Calculated properties

Li5AlO4 (#61), point defect Mg_Al, in the growth regime where the defect forms most readily; r²SCAN with HSE06 band edges (remark: further charges may be stable); defect formation energy at the valence band maximum (q = +1) 1.73 eV; defect formation energy at the valence band maximum (q = 0) 1.41 eV; defect formation energy at the valence band maximum (q = -1) 3.58 eV
ZnBr2 (#142), point defect Mg_Zn, in the growth regime where the defect forms most readily; r²SCAN+rVV10 with HSE06 band edges (remark: further charges may be stable); defect formation energy at the valence band maximum (q = 0) 0.32 eV
Cu2MoO4 (#70), point defect O_i, in the growth regime where the defect forms most readily; r²SCAN with HSE06 band edges (remark: further charges may be stable); defect formation energy at the valence band maximum (q = -1) 2.10 eV; defect formation energy at the valence band maximum (q = -2) 3.78 eV
diamond cubic Si (Fd-3m), Sb on Si's site, in the growth that favours it most; r²SCAN with HSE06 band edges (remark: further charges may be stable); defect formation energy at the valence band maximum (q = +1) 0.12 eV; defect formation energy at the valence band maximum (q = 0) 1.23 eV
β-Lu2Si2O7, point defect Si_i, in the growth regime where the defect forms most readily; r²SCAN with HSE06 band edges (remark: further charges may be stable); defect formation energy at the valence band maximum (q = +4) -8.62 eV; defect formation energy at the valence band maximum (q = +3) -5.55 eV; defect formation energy at the valence band maximum (q = +2) -3.09 eV; defect formation energy at the valence band maximum (q = +1) 0.88 eV; defect formation energy at the valence band maximum (q = 0) 5.35 eV; defect formation energy at the valence band maximum (q = -1) 10.68 eV
Cd3ZnTe4 (P-43m), Cd on Zn's site, in the growth that favours it most; r²SCAN+rVV10 with HSE06 band edges; defect formation energy at the valence band maximum (q = 0) -0.04 eV
α-Si3N4, point defect N_i, in the growth regime where the defect forms most readily; r²SCAN with HSE06 band edges; defect formation energy at the valence band maximum (q = +1) 3.75 eV; defect formation energy at the valence band maximum (q = 0) 6.38 eV; defect formation energy at the valence band maximum (q = -1) 8.52 eV; defect formation energy at the valence band maximum (q = -3) 16.17 eV
ferroelectric BaAl2O4, point defect Cl_O, 6c site (0.18, 0.68, 0.74), most favorable growth conditions for this defect; r²SCAN with HSE06 band edges; defect formation energy at the valence band maximum (q = +1) -1.85 eV; defect formation energy at the valence band maximum (q = 0) 3.38 eV; defect formation energy at the valence band maximum (q = -1) 7.33 eV
CuInGeSe4 (I-4), Nd on In's site, in the growth that favours it most; r²SCAN+rVV10 with HSE06 band edges; defect formation energy at the valence band maximum (q = 0) 1.81 eV; defect formation energy at the valence band maximum (q = -1) 3.54 eV; defect formation energy at the valence band maximum (q = -2) 4.90 eV
arsenopyrite-type RuSbS, point defect N_S, in the growth regime where the defect forms most readily; r²SCAN with HSE06 band edges; defect formation energy at the valence band maximum (q = +1) 2.68 eV; defect formation energy at the valence band maximum (q = -1) 3.68 eV
Sc2S3 (#2), point defect O_S, 2i site at (0.34, 0.62, 0.12), under the growth conditions most favorable for the defect; r²SCAN with HSE06 band edges; defect formation energy at the valence band maximum (q = 0) 0.84 eV; defect formation energy at the valence band maximum (q = -1) 3.20 eV; defect formation energy at the valence band maximum (q = -2) 5.94 eV
Cd2SnGeP4 (I-4), Sn on Cd's site, site 2a at 0 0 0, in the growth that favours it most; r²SCAN with HSE06 band edges (remark: further charges may be stable); defect formation energy at the valence band maximum (q = +2) -0.86 eV
AgGaSiS4 (#82), point defect V_Si, in the growth regime where the defect forms most readily; r²SCAN with HSE06 band edges (remark: further charges may be stable); defect formation energy at the valence band maximum (q = +2) 0.80 eV; defect formation energy at the valence band maximum (q = +1) 1.57 eV; defect formation energy at the valence band maximum (q = 0) 2.16 eV; defect formation energy at the valence band maximum (q = -1) 4.46 eV; defect formation energy at the valence band maximum (q = -2) 6.45 eV; defect formation energy at the valence band maximum (q = -3) 9.42 eV
CaCuSb (#194), point defect Sn_Sb, in the growth regime where the defect forms most readily; r²SCAN with HSE06 band edges; defect formation energy at the valence band maximum (q = 0) -0.10 eV; defect formation energy at the valence band maximum (q = -1) -0.09 eV
KBaYSi2O7 (P21/c), Zr on Y's site, in the growth that favours it most; r²SCAN with HSE06 band edges; defect formation energy at the valence band maximum (q = +1) -4.16 eV; defect formation energy at the valence band maximum (q = 0) 1.50 eV; defect formation energy at the valence band maximum (q = -1) 7.95 eV
Bi14O16(SeO4)5 (#5), point defect N_O, 4c position, (x, y, z) = (0.19, 0.76, 0.95), μi fixed by equilibrium with the crystal's decomposition products; r²SCAN with HSE06 band edges; defect formation energy at the valence band maximum (q = +1) 3.92 eV; defect formation energy at the valence band maximum (q = 0) 5.05 eV; defect formation energy at the valence band maximum (q = -1) 6.28 eV
LaCuS2 (#14), point defect F_S, 4e site, x = 0.09, y = 0.73, z = 0.5, in the growth limit that most favours the defect; r²SCAN with HSE06 band edges (remark: further charges may be stable); defect formation energy at the valence band maximum (q = +1) 0.27 eV; defect formation energy at the valence band maximum (q = 0) 2.44 eV
BaAl4O7 (#31), point defect N_O, 4b site (0.22, 0.86, 0.33), under growth conditions most favorable to the defect; r²SCAN with HSE06 band edges; defect formation energy at the valence band maximum (q = +3) -1.65 eV; defect formation energy at the valence band maximum (q = +2) -0.48 eV; defect formation energy at the valence band maximum (q = 0) 2.25 eV; defect formation energy at the valence band maximum (q = -1) 4.74 eV
TlAlGeS3 (#11), point defect Ge_Al, in the growth regime where the defect forms most readily; r²SCAN with HSE06 band edges (remark: further charges may be stable); defect formation energy at the valence band maximum (q = +1) 0.45 eV; defect formation energy at the valence band maximum (q = 0) 0.66 eV; defect formation energy at the valence band maximum (q = -1) 0.85 eV
tetragonal ZrO2, point defect Co_Zr, in the growth regime where the defect forms most readily; r²SCAN with HSE06 band edges (remark: further charges may be stable); defect formation energy at the valence band maximum (q = -3) 12.38 eV
LaZn3As3 (#62), point defect V_As, 4c site (0.14, 0.25, 0.57), most favorable growth conditions for this defect; r²SCAN with HSE06 band edges (remark: further charges may be stable); defect formation energy at the valence band maximum (q = +1) 1.19 eV; defect formation energy at the valence band maximum (q = 0) 1.63 eV
Ag2MgSiSe3S (#8), point defect V_Ag, in the growth regime where the defect forms most readily; r²SCAN with HSE06 band edges; defect formation energy at the valence band maximum (q = 0) 0.71 eV; defect formation energy at the valence band maximum (q = -1) 0.87 eV
Be2SnSiAs4 (#82), point defect Al_Be, 2c site (0, 0.5, 0.25), most favorable growth conditions for this defect; r²SCAN with HSE06 band edges; defect formation energy at the valence band maximum (q = +1) -0.30 eV; defect formation energy at the valence band maximum (q = 0) 0.99 eV
Cu2ZrTe3 (#12), point defect H_i, in the growth regime where the defect forms most readily; r²SCAN+rVV10 with HSE06 band edges; defect formation energy at the valence band maximum (q = +1) 1.64 eV; defect formation energy at the valence band maximum (q = 0) 1.58 eV; defect formation energy at the valence band maximum (q = -1) 1.65 eV